Simulation summary

1. tetragonal WAg<sub>2</sub>Se<sub>4</sub> (I-42m): DFT-HSE06 calculated min. direct gap 2.011 eV, hole effective mass m<sub>h</sub>* harmonically averaged over directions 0.660 m0
2. ordered Rb<sub>0.2</sub>K<sub>0.8</sub>F, slab model of the (110) surface, ~11 Å thick ({321} of the parent cubic lattice), outermost K replaced by Na: DFT-HSE06 calculated min. direct gap 6.175 eV
3. HfTi2GeO8 (Immm), (001) surface, 9.8 Å film: DFT-HSE06 calculated min. direct gap 3.098 eV
4. orthorhombic PdScP (010) (Pnma), 7.6 Å slab: vdW-DF-C09 calculated min. direct gap 0.399 eV
5. CsAlCl4 (Pnma), (100) surface, 17.5 Å film: PBEsol+D3 calculated min. direct gap 5.210 eV
6. NbS2F2 (P-1), sheet, 2 layers: HISS calculated min. direct gap 3.351 eV
7. monoclinic ordered Cd<sub>0.8</sub>Hg<sub>0.2</sub>S<sub>0.6</sub>Te<sub>0.4</sub> (010) (Cm), 8.6 Å slab: DFT-HSE06 calculated min. direct gap 2.195 eV
8. monoclinic Zr<sub>3</sub>S<sub>3</sub>Se<sub>2</sub>Te (Cm): HSEsol calculated min. direct gap 0.701 eV